| Compound | Space group | Functional | Mean atomic spin moment of iron including its induced spin density [μ_B] | Mean atomic spin moment of vanadium including its induced spin density [μ_B] |
|---|---|---|---|---|
| Fe₂VBr₈ (iron vanadium bromide) | C2/m | r2SCAN+U+rVV10 | 5 | 3 |